r2SCAN+rVV10 predicts that monoclinic C5H4Br2CuN in P21/c has a C 2p orbital occupancy per atom of 2.4, an occupied C 2p band center relative to the valence band maximum of -6.24 eV, a Br 4p orbital occupancy per atom of 5.2 and an occupied Br 4p band center relative to the valence band maximum of -3.84 eV.

r2SCAN gives monoclinic Au1 Nb3 Sn1 in P21/m a Sn 5p orbital occupancy per atom of 2.7 and an E_F-referenced center of mass of the occupied Sn 5p partial DOS of -3.44 eV.

r2SCAN predicts that tetragonal Cu1 Mg2 Pd1 in P4/mmm has a Pd 4d orbital occupancy per atom of 9.7, an E_F-referenced center of mass of the occupied Pd 4d partial DOS of -3.27 eV, a Cu 3d orbital occupancy per atom of 9.9 and an E_F-referenced center of mass of the occupied Cu 3d partial DOS of -3.09 eV.

r2SCAN predicts that orthorhombic Al3 Ti5 in Cmmm has a Ti 3d orbital occupancy per atom of 3.0, an E_F-referenced center of mass of the occupied Ti 3d partial DOS of -1.34 eV, an Al 3p orbital occupancy per atom of 2.5 and an E_F-referenced center of mass of the occupied Al 3p partial DOS of -2.88 eV.

r2SCAN+rVV10 predicts that La6BiSe3S2 in C2/m has a La 5d orbital occupancy per atom of 2.1, a La 4f orbital occupancy per atom of 0.2, an E_F-referenced center of mass of the occupied La 4f partial DOS of -2.23 eV, a Bi 6s orbital occupancy per atom of 1.5, an E_F-referenced center of mass of the occupied Bi 6s partial DOS of -10.95 eV and a Bi 6p orbital occupancy per atom of 3.6.

r2SCAN+rVV10 gives monoclinic F8 H11 N1 in P21/c a N 2p orbital occupancy per atom of 4.2, an occupied N 2p band center relative to the valence band maximum of -4.21 eV, a H 1s orbital occupancy per atom of 0.3, an occupied H 1s band center relative to the valence band maximum of -4.64 eV, a F 2p orbital occupancy per atom of 5.6 and an occupied F 2p band center relative to the valence band maximum of -1.44 eV.

r2SCAN predicts that trigonal Cu2 Sc1 Sn2 Zr1 in P3m1 has a Sc 3d orbital occupancy per atom of 2.0, an E_F-referenced center of mass of the occupied Sc 3d partial DOS of -2.18 eV, a Zr 4d orbital occupancy per atom of 3.2, an E_F-referenced center of mass of the occupied Zr 4d partial DOS of -2.43 eV, a Cu 3d orbital occupancy per atom of 9.7 and an E_F-referenced center of mass of the occupied Cu 3d partial DOS of -3.79 eV.

r2SCAN gives tetragonal Mn2 Pt1 Ta1 in P4/mmm a Ta 5d orbital occupancy per atom of 4.1, an E_F-referenced center of mass of the occupied Ta 5d partial DOS of -2.86 eV, a Mn 3d orbital occupancy per atom of 5.7, an E_F-referenced center of mass of the occupied Mn 3d partial DOS of -2.68 eV, a Pt 5d orbital occupancy per atom of 8.9 and an E_F-referenced center of mass of the occupied Pt 5d partial DOS of -4.25 eV.

r2SCAN+rVV10 gives orthorhombic I2 Zr1 in Pmn21 a Zr 4d orbital occupancy per atom of 3.2, an occupied Zr 4d band center relative to the valence band maximum of -2.24 eV, an I 5p orbital occupancy per atom of 5.2 and an occupied I 5p band center relative to the valence band maximum of -4.18 eV.

r2SCAN gives orthorhombic Dy2 Se3 in Pnma a Dy 5d orbital occupancy per atom of 1.9, a Se 4p orbital occupancy per atom of 4.7 and an occupied Se 4p band center relative to the valence band maximum of -2.44 eV.

r2SCAN predicts that trigonal Li2 N2 Sn1 in P-3m1 has a Sn 5s orbital occupancy per atom of 1.0, an occupied Sn 5s band center relative to the valence band maximum of -7.41 eV, a Sn 5p orbital occupancy per atom of 1.2, an occupied Sn 5p band center relative to the valence band maximum of -3.25 eV, a N 2p orbital occupancy per atom of 4.5 and an occupied N 2p band center relative to the valence band maximum of -1.97 eV.

r2SCAN predicts that ScCr2Ga4 in I4/mmm has a Ga 4p orbital occupancy per atom of 2.3 and an E_F-referenced center of mass of the occupied Ga 4p partial DOS of -3.91 eV.

r2SCAN gives orthorhombic Ga1 Rh6 Sc5 in Immm a Sc 3d orbital occupancy per atom of 1.8, an E_F-referenced center of mass of the occupied Sc 3d partial DOS of -2.84 eV, a Rh 4d orbital occupancy per atom of 8.4, an E_F-referenced center of mass of the occupied Rh 4d partial DOS of -2.97 eV, a Ga 4s orbital occupancy per atom of 1.2 and an E_F-referenced center of mass of the occupied Ga 4s partial DOS of -7.35 eV.

r2SCAN+U gives orthorhombic Cs2 O8 P2 V1 in Pnma a Cs 5p orbital occupancy per atom of 6.0, an occupied Cs 5p band center relative to the valence band maximum of -7.26 eV, a V 3d orbital occupancy per atom of 3.0, an occupied V 3d band center relative to the valence band maximum of -3.32 eV, a P 3p orbital occupancy per atom of 1.1 and an occupied P 3p band center relative to the valence band maximum of -6.34 eV.

r2SCAN gives orthorhombic Al1 Hf1 Zn2 Zr1 in Amm2 an Al 3p orbital occupancy per atom of 2.6 and an E_F-referenced center of mass of the occupied Al 3p partial DOS of -2.65 eV.

r2SCAN gives hexagonal Ag2 O1 Rb6 in P63mc a Rb 4p orbital occupancy per atom of 6.0, an E_F-referenced center of mass of the occupied Rb 4p partial DOS of -13.13 eV, an Ag 4d orbital occupancy per atom of 10, an E_F-referenced center of mass of the occupied Ag 4d partial DOS of -4.52 eV, an O 2p orbital occupancy per atom of 5.3 and an E_F-referenced center of mass of the occupied O 2p partial DOS of -2.08 eV.

r2SCAN+rVV10 predicts that monoclinic Ag1 Cl3 K1 Li1 in P21/m has a K 3p orbital occupancy per atom of 6.0, an occupied K 3p band center relative to the valence band maximum of -12.11 eV, an Ag 4d orbital occupancy per atom of 9.9, an occupied Ag 4d band center relative to the valence band maximum of -1.77 eV, a Cl 3p orbital occupancy per atom of 5.7 and an occupied Cl 3p band center relative to the valence band maximum of -2.17 eV.

r2SCAN predicts that cubic Au1 Cd1 Sb1 in F-43m has an Au 5d orbital occupancy per atom of 9.7, an E_F-referenced center of mass of the occupied Au 5d partial DOS of -5.35 eV, a Cd 4d orbital occupancy per atom of 10, an E_F-referenced center of mass of the occupied Cd 4d partial DOS of -9.52 eV, a Sb 5s orbital occupancy per atom of 1.9 and an E_F-referenced center of mass of the occupied Sb 5s partial DOS of -9.74 eV.

r2SCAN gives Li7Sn3 in P21/m a Sn 5s orbital occupancy per atom of 1.5, an E_F-referenced center of mass of the occupied Sn 5s partial DOS of -7.32 eV, a Sn 5p orbital occupancy per atom of 3.7 and an E_F-referenced center of mass of the occupied Sn 5p partial DOS of -2.09 eV.

r2SCAN gives tetragonal In1 Ir2 Nb2 Sb1 in I-42d a Nb 4d orbital occupancy per atom of 4.1, an occupied Nb 4d band center relative to the valence band maximum of -2.37 eV, an Ir 5d orbital occupancy per atom of 8.0, an occupied Ir 5d band center relative to the valence band maximum of -3.23 eV, an In 5s orbital occupancy per atom of 1.1 and an occupied In 5s band center relative to the valence band maximum of -6.12 eV.

r2SCAN gives orthorhombic Co2 La6 Zn1 in Immm a La 5d orbital occupancy per atom of 2.4, an E_F-referenced center of mass of the occupied La 5d partial DOS of -1.37 eV, a La 4f orbital occupancy per atom of 0.2, an E_F-referenced center of mass of the occupied La 4f partial DOS of -1.17 eV, a Co 3d orbital occupancy per atom of 7.9 and an E_F-referenced center of mass of the occupied Co 3d partial DOS of -1.67 eV.

r2SCAN gives monoclinic Al3 Ca1 Eu1 O7 in P21 a Eu 5d orbital occupancy per atom of 1.1, an occupied Eu 5d band center relative to the valence band maximum of -2.43 eV, a Eu 4f orbital occupancy per atom of 6.2, an occupied Eu 4f band center relative to the valence band maximum of -0.79 eV, an Al 3p orbital occupancy per atom of 0.7 and an occupied Al 3p band center relative to the valence band maximum of -3.10 eV.

r2SCAN gives ye'elimite (Ca4Al6O12(SO4)) in I-43m an Al 3p orbital occupancy per atom of 0.7, an occupied Al 3p band center relative to the valence band maximum of -2.45 eV, a S 3p orbital occupancy per atom of 1.2, an occupied S 3p band center relative to the valence band maximum of -6.26 eV, an O 2p orbital occupancy per atom of 5.2 and an occupied O 2p band center relative to the valence band maximum of -1.78 eV.

r2SCAN+rVV10 gives monoclinic C11H10O2 in P21 a C 2p orbital occupancy per atom of 2.8, an occupied C 2p band center relative to the valence band maximum of -5.51 eV, a H 1s orbital occupancy per atom of 0.6, an occupied H 1s band center relative to the valence band maximum of -6.43 eV, an O 2p orbital occupancy per atom of 4.4 and an occupied O 2p band center relative to the valence band maximum of -5.61 eV.